Simulation summary

Calculations on tetragonal ZnFeAuSe$_{3}$ [P4/nmm, no. 129] with r²SCAN+rVV10 yield a magnetic moment of 0.00 μB/atom.
With r2SCAN meta-GGA, we obtain for tetragonal OsNbO$_{4}$ [P-42$_{1}$m, no. 113] a magnetic moment of 0.00 μB/atom.
With r²SCAN+rVV10, we obtain for orthorhombic PdTa$_{2}$O$_{7}$ [Pnma, no. 62] a magnetic moment of 0.00 μB/atom.
Calculations on orthorhombic Sc$_{2}$ZrTc [Cmcm, no. 63] with r2SCAN meta-GGA yield a magnetic moment of 0.00 μB/atom.